DFT results

r2SCAN, of the electrons alone, at long wavelengths gives CaP2O6 [C2/m, #12] an index of refraction of 1.513 and a double refraction of 0.052. Experiment gives CaP2O6 (tetragonal) a refractive index of 1.588 (anisotropic crystal).

DFT-r2SCAN gives CaSnSiO5 [C2/c, #15] a formation energy from the elements of -2.75 eV per atom.

rev-vdW-DF2 gives Li2B3N3I2 [P321] a theoretical density of 3.17 g/cm^3 and an E_compound − E_competing phases of 29 meV atom⁻¹.

DFT-r2SCAN predicts that CaAl2N2 [P6_3/mmc, #194] has a magnetization M of 0.00 μB/atom.

DFT-r2SCAN predicts that OsAsTe [P2_1/c, #14] has a static εr of 23.5.

r2SCAN+D4 gives AsSI [P2_1/c, #14] a V/N of 29.9 A^3/atom.

r2SCAN+rVV10 predicts that Ga7Al [Pm, #6] has a theoretical density of 5.62 g/cm^3, an E_compound − E_competing phases of 16 meV atom⁻¹, a cohesive energy (E_coh) of 3.10 eV per atom and an electronic density of states at the Fermi level N(EF) of 0.14 per eV per atom.

r2SCAN, of the electrons alone, at long wavelengths gives scheelite-type NaBiMo2O8 [I-4, #82] a double refraction of 0.082 and an index of refraction of 2.200. When NaBiMo2O8 (scheelite type, I41/a) is measured, the refractive index is 2.209 (single crystal, at 643.8 nm, along c).